DFT results

Task: estimate the vdW-DF-cx result for Fe2Mn3Ni3 (P-4m2, #115) (on the lattice of Fe2Pt3Ni3).
Answer: computed VBM–CBM gap 0.00 eV

Q: What does DFT-PBEsol give for TiV4Mo (F-43m, #216) (+1.6% uniaxial strain along [001], other dimensions held)?
A: The computed VBM–CBM gap is 0.00 eV.

Task: estimate the DFT-PBEsol result for WGeSi (I4mm, #107) (-1.5% biaxial strain in the (001) plane).
Answer: computed VBM–CBM gap 0.00 eV

Q: What does DFT-PBE give for LiAsP3O10H (C2)?
A: The computed VBM–CBM gap is 4.52 eV.